Within HSE06 hybrid DFT, CdZr(BO3)2 [R-3] is found to have a theoretical direct band gap of 6.09 eV.
Within DFT (PBEsol), Th3PbC [Pm-3m] (wavelength: 450, thickness: 10) is found to have a chroma of 3, a solar-weighted absorptance of a planar surface of 39 %, a daylight transmittance at a film thickness of 10 nm of 22 %, a width of the hyperbolic energy window of 0.00 eV and a polarization-dependent reflectance difference (450 nm) of 0 points.